We ran r2SCAN+rVV10 on melt-quenched amorphous Ge–Si–Te (43 at.% Ge, 19 at.% Si and 38 at.% Te) (remark: a learned potential made the glass; this method failed its lab check; its conductivities tend to be low) and found that its Allen–Feldman κ at 100 K is 0.157 W/m-K, its Allen–Feldman κ at 150 K is 0.167 W/m-K, its Allen–Feldman κ at 200 K is 0.172 W/m-K, its Allen–Feldman κ at 250 K is 0.174 W/m-K, its Allen–Feldman κ at 400 K is 0.177 W/m-K and its Allen–Feldman κ at 500 K is 0.177 W/m-K. When amorphous As12Te50S38 is calculated with r2SCAN+rVV10 (remark: a learned potential made the glass), the material density is 4.54 g/cm^3.